Simulation summary

PET-MAD-S 1.6 (machine-learned potential) run on CsKAuAs (space group Ama2, No. 40), same cell size and shape as RbKAuAs finished: minimum optical phonon frequency ω_min at the Γ point (imaginary modes negative) = 47.80 cm-1